Simulation summary

compound; theory; remark; Cu-Cl distance in the transition state (breaking bond) [Å]; Al-Cl distance in the transition state (forming bond) [Å]; magnitude of the transition state's imaginary frequency (rigid slab) [cm-1]; net Bader charge on the adsorbate in the transition state [e]; zero-point correction to the forward barrier [eV]
surface reaction AlH3(ads) + CuCl(ads) → AlH3Cl(ads) + Cu(ads) on Al-terminated θ-CuAl2(001); rev-vdW-DF2; "the saddle is only one stage's, and another may be higher; DFT didn't follow the whole path"; 2.33; 2.88; 203; -1.62; -0.02